Computed values

With HSE06@PBE, we obtain for magnesium zinc oxide (Mg$_{2}$ZnO$_{3}$) in P-3m1 (uniaxial [0001] strain of -0.8%) a calculated direct gap E$_{g}$,dir of 5.176 eV. Calculations on NaRbH$_{2}$O$_{2}$ in Pm with GW (G0W0@PBE) yield a calculated direct gap E$_{g}$,dir of 5.267 eV.